Simulation summary

r2SCAN predicts that LuMoGe (Amm2) has a cell volume per atom of 18.9 Å³ per atom.
r2SCAN+rVV10 predicts that BiOS (Cmce) has a cell volume per atom of 18.1 Å³ per atom.
r2SCAN predicts that MoB2O6 (P2) has a cell volume per atom of 12.4 Å³ per atom.
r2SCAN+rVV10 gives zinc zirconium sulfide (Zn$_{3}$ZrS$_{5}$) (Pmn2$_{1}$) a cell volume per atom of 20.3 Å³ per atom.
LDA predicts that TiV$_{4}$W$_{3}$ intermetallic (P$\bar{4}$m2) has a cell volume per atom of 13.9 Å³ per atom.
rev-vdW-DF2 gives sodium tin selenide (Na$_{2}$Sn$_{2}$Se$_{3}$) (C2/c) a cell volume per atom of 28.0 Å³ per atom.
r2SCAN+U gives titanium ruthenium oxide (TiRuO$_{3}$) (R3c) a cell volume per atom of 10.3 Å³ per atom.
r2SCAN predicts that SrGaO (P2/m) has a cell volume per atom of 20.3 Å³ per atom.
r2SCAN+rVV10 predicts that nickel selenide (NiSe$_{4}$) (P1) has a cell volume per atom of 22.0 Å³ per atom.
r2SCAN predicts that lanthanum molybdenum nitride (LaMo$_{3}$N$_{5}$) (Pm) has a cell volume per atom of 12.3 Å³ per atom.
r2SCAN+rVV10 predicts that VSbF8 (P21/c) has a cell volume per atom of 13.8 Å³ per atom.
r2SCAN+rVV10 gives SbAsSe$_{3}$ (P3$_{1}$) a cell volume per atom of 28.4 Å³ per atom.
r2SCAN gives Mg5Au4Al11 (C2/m) a cell volume per atom of 18.1 Å³ per atom.
r2SCAN+U predicts that TaMoO4 (P-421m) has a cell volume per atom of 12.0 Å³ per atom.
r2SCAN+rVV10 gives SiO$_{2}$(NO$_{2}$)(NO$_{3}$) (R$\bar{3}$m) a cell volume per atom of 12.2 Å³ per atom.
r2SCAN gives indium zirconium titanium nitride (InZr$_{2}$TiN$_{5}$) (P2$_{1}$) a cell volume per atom of 11.8 Å³ per atom.
r2SCAN+U gives iron oxide (Fe$_{11}$O$_{16}$) (P6$_{3}$mc) a cell volume per atom of 10.8 Å³ per atom.
r2SCAN predicts that Sr3Sc2Si3O12 (Ia-3d) has a cell volume per atom of 12.3 Å³ per atom.
r2SCAN predicts that Ba2PF (P4/nmm) has a cell volume per atom of 28.9 Å³ per atom.
r2SCAN gives ScTa6Ge (Cmcm) a cell volume per atom of 18.4 Å³ per atom.
r2SCAN gives titanium vanadium iron antimonide (Ti$_{3}$VFe$_{4}$Sb$_{4}$) (I$\bar{4}$2m) a cell volume per atom of 17.7 Å³ per atom.
r2SCAN+rVV10 predicts that In2VAsSe6 (P21/m) has a cell volume per atom of 24.7 Å³ per atom.
r2SCAN predicts that Sc$_{2}$Au$_{4}$ZnAl intermetallic (Pmma) has a cell volume per atom of 18.2 Å³ per atom.
r2SCAN gives beryllium indium oxide (Be$_{3}$In$_{2}$O$_{4}$) (P$\bar{4}$2$_{1}$m) a cell volume per atom of 12.0 Å³ per atom.
r2SCAN predicts that Cu$_{4}$GeO$_{4}$ (P4/mmm) has a cell volume per atom of 13.1 Å³ per atom.
r2SCAN gives hafnium zirconium oxide (HfZr$_{3}$O$_{8}$) (P$\bar{1}$) a cell volume per atom of 11.7 Å³ per atom.
r2SCAN+rVV10 gives MoOCl2 (C2/m) a cell volume per atom of 18.9 Å³ per atom.
r2SCAN+rVV10 gives tungsten aluminum arsenide (WAl$_{2}$As$_{4}$) (Pmn2$_{1}$) a cell volume per atom of 21.3 Å³ per atom.
r2SCAN+rVV10 gives Pd6AuHg9Te2 (P-4m2) a cell volume per atom of 21.8 Å³ per atom.
r2SCAN gives CaIr$_{3}$ intermetallic (P3m1) a cell volume per atom of 17.0 Å³ per atom.
r2SCAN+rVV10 predicts that Mg$_{3}$Sb$_{2}$As$_{4}$ (C2/c) has a cell volume per atom of 28.1 Å³ per atom.
r2SCAN gives ZrTa$_{2}$Zn intermetallic (P4/mmm) a cell volume per atom of 18.2 Å³ per atom.